Q: What does MACE-MPA-0 (machine-learned potential) give for monoclinic Sn5PbTe6 in C2/m, #12?
A: The bulk modulus is 37 GPa.

Task: estimate the SevenNet-0 (machine-learned potential) result for cubic AlLa7 in Fm-3m, #225.
Answer: bulk modulus 27 GPa

Task: estimate the hybrid DFT (HSE06) result for Cd2Al3InO8 in R-3m.
Answer: bulk modulus 177 GPa

Q: What does DFT (PBEsol) give for Pd5Sn in R32?
A: The bulk modulus is 188 GPa.